DFT results

We ran PBEsol ΔSCF on r2SCAN+rVV10 geometries on a Si atom (in SiH; bonded to H, and to 3 O of the surface) of the adsorbed product of the step O-H* + (O)2SiHCl* → (O)3SiH* + HCl (earlier: SiHCl3 binds at O-H and loses Cl as HCl, then the grafted group loses Cl as HCl to another O-H) on amorphous SiO2 with 4.1 OH per nm² (coverage 0.69 per nm²) (remark: not checked against measurements; one small patch, and a learned potential made the glass; the surface is metastable, as it has a lower form; the product may have lower forms) and found that its Si 2p3/2 XPS peak shift on the binding-energy scale (zero at Si bonded to H and 3 Cl in gas-phase SiHCl3) is -0.86 eV.

We ran RPBE on normal In-O bond near the interface of a-Al2O3 on a-InGaZnO4 (2.0 Å into the amorphous InGaZnO4 from interface 1, total charge 0, reaction: In-O + NH3 → In-NH2 + H-O) (remark: one path at one site in one model; the bonds that change differ from those named; an end point may not be fully relaxed; not checked against measurements) and found that its initial-state energy, EIS, with the lone neutral site and NH3 in the gas phase as the energy zero is 1.13 eV.

We ran HSE06+rVV10 on r2SCAN+rVV10 geometries on one Mn atom on free-standing monolayer 1H-WS2 with one S vacancy in the upper face (remark: not checked against measurements; assumes that the spin changes freely) and found that its through-sheet diffusion barrier from above, starting at the landing site is 6.33 eV and its out-of-plane diffusion barrier across the sheet from the bottom side, from the landing site is 4.40 eV.

When an As dangling bond (backed by one As, one Ga and one In) near the interface of Al2O3 on As-terminated In0.5Ga0.5As(001) (1.3 Å into the In0.5Ga0.5As from interface 1, the upper As-terminated (001) face of In0.5Ga0.5As against Al2O3, total charge 0, reaction: As• + H2O → As-OH + H) is calculated with r2SCAN (remark: one path at one site in one model; the released atom ends up bonded, not free; an end point may not be fully relaxed; more than one step, with one saddle converged; not checked against measurements), the ETS − EFS is 0.34 eV.

We ran PBE0-D3(BJ)//ωB97X-D3(BJ) on the gas-phase dissociative electron attachment e⁻ + CuH(dmap) → Cu(dmap) + H⁻ (dmap: 1-dimethylamino-2-propoxo) (remark: not checked against measurements) and found that its thermodynamic threshold energy at 0 K is 1.79 eV.

When an O atom (neighbours Ga at 1.99 Å (which has 5 O), Ga at 2.15 Å (6 O), In at 2.22 Å (6 O), In at 2.28 Å (5 O); 2.72 Å from the defect) at an O vacancy (charge +1; the missing O was bonded to 3 In and 1 Zn; nearest metals In at 2.1 Å, Zn at 2.2 Å, In at 2.6 Å, In at 3.1 Å and In at 3.3 Å) in amorphous InGaZnO4 (cooled at 3 K/ps) is calculated with r2SCAN (remark: a learned potential made the glass; it may ionize in a larger cell; this form is never the stable one in HSE06), the s-channel spin population in the atom's projector augmented-wave sphere is 0.006 electrons and the p-orbital spin population in the atom's PAW sphere is 0.024 electrons.

We ran PBE0-D3(BJ)//ωB97X-D3(BJ) on the gas-phase ion-pair formation e⁻ + GaH(OMe)2 → GaH(OMe)⁺ + OCH3⁻ + e⁻ (remark: not checked against measurements) and found that its thermodynamic threshold energy at 0 K is 9.38 eV.

We ran r2SCAN on C segregated at the Σ5 (210)[001] symmetric tilt grain boundary in bcc Nb (energetically preferred interstitial position, 0.98 nm² of boundary area per solute atom) (remark: this method missed its lab check) and found that its impurity segregation energy, bulk Nb interstitial site as zero (negative = exothermic segregation) is -0.74 eV.

When [Cu(C5H8NO2)(H2O)] (solvent: water) (distorted T-shaped, singlet, ligand bound by 1 amine N and 1 carboxyl O; ligand, in any protonation state: L-prolinate) is calculated with ωB97M-V/SMD//B3LYP-D4 with no outer waters, the IAO net charge q(Cu) is 0.72 e, the intrinsic atomic orbital charge on the L-prolinate ligand is -0.82 e, the IAO fragment charge of coordinated H2O is 0.10 e and the most positive H atomic charge (IAO) is 0.441 e.

We ran a collision-limit estimate on PBE0-D3(BJ) on the gas-phase reaction [Nb(NH2)5]2 → 2 Nb(NH2)5 (remark: not checked against measurements) and found that its log10 of the upper limit to the high-pressure-limit rate constant (s⁻¹) at 200 °C is 8.9, its log10 of the upper limit to the high-pressure-limit rate constant (s⁻¹) at 300 °C is 11.1 and its log10 of the upper limit to the high-pressure-limit rate constant (s⁻¹) at 400 °C is 12.7.

We ran HSE06 on an oxygen–platinum defect pair (O_i–Pt_Si) in Si (charge -1, spin 1/2, about Cs symmetry, nucleus: Si with 1 Pt at 2.34 Å and 3 Si at 2.34 to 2.36 Å, 2.34 Å from the atom with the most spin, mean of 2 alike) (remark: sensitive to the k-mesh; rough, as it's sensitive to the k-mesh; the isotropic part lacks core polarization) and found that its ²⁹Si HFC Axx (principal value of smallest magnitude) is -84.4 MHz, its median-magnitude eigenvalue of A(²⁹Si) is -86.0 MHz and its ²⁹Si HF tensor principal value Aii (largest in magnitude) is -135 MHz.

When the surface reaction SiCl2I_ads → SiCl2_ads + I_ads on NiSi(111), Ni/Si termination is calculated with r2SCAN+rVV10//rev-vdW-DF2 (remark: the same calculation in rev-vdW-DF2 missed its lab check), the forward activation barrier from the adsorbed reactant is 0.09 eV.

When a surface Si atom (bonded to 3 N, and to O of the adsorbate; 0.2 Å below the adsorbate-free surface's top heavy atom) beside intact adsorbed CO on beta-Si3N4 (0001) (clean surface) (areal coverage of 0.67 per square nanometer) is calculated with HSE06 ΔSCF on r2SCAN+rVV10 geometries (remark: its lab check passed, but had no case like this; the surface is metastable, as it has a lower form), the Si 2p3/2 core ionization energy (relative to the vacuum level of the surface with no adsorbate, calibrated using one experimental peak) is 108.75 eV and the Si 2p3/2 CLS relative to the substrate component is 1.93 eV.

We ran rev-vdW-DF2 on the reaction cyclo[CCHCHCHCHCH]* → cyclo[CCCHCHCHCH]* + H* on Rh(211) (remark: this method missed its lab check) and found that its forward activation barrier from the adsorbed reactant is 0.75 eV.

When the reactant complex of the gas-phase abstraction Ru(EtCp)(dmpd) + CH3 → Ru(cyclo[C(CHCH3)CHCHCHCH])(dmpd) + CH4 (doublet; dmpd: 2,4-dimethylpentadienyl) is calculated with PBE0-D3(BJ)//ωB97X-D3(BJ) (remark: not checked against measurements), the relative enthalpy at 298 K (vs. separated reactants) is -2.4 kJ/mol.

When one additional N atom incorporated in an amorphous Ti42Si8N50 matrix (mean across supercells, quantum tunneling not included) is calculated with RPBE + harmonic transition-state theory on rescaled r2SCAN geometries and vibrations (remark: not checked against measurements; the glass itself settled at a site, which makes this unsure; a most stable site has a host atom moved to another place, and a lower one may have been missed; exchange with the host's own atoms wasn't searched, and may be easier; for H in metallic glasses such barriers are mostly above the measured ones; a learned potential made the glass; may be off by several orders of magnitude), the log10 of the diffusion coefficient in m²/s at 25 °C is -58.3, the log10 of the diffusion coefficient in m²/s at 100 °C is -47.9 and the log10 of the diffusion coefficient in m²/s at 400 °C is -29.5.